Within r2SCANh, alpha-LiAlH₄ is found to have a net magnetic moment μ of 0.00 Bohr magnetons per atom.

Within r2SCAN+U+rVV10, monoclinic GeW₂O₇ (C2) (remark: the magnetic order is undecided) is found to have a net magnetic moment μ of 0.00 Bohr magnetons per atom.

Within DFT-r2SCAN, ZnZrO3 (Pca21) is found to have a net magnetic moment μ of 0.00 Bohr magnetons per atom.

tetragonal CuAlSnF₇ (P4/nmm) was studied in r2SCAN+rVV10, where its net magnetic moment μ equals 0.00 Bohr magnetons per atom.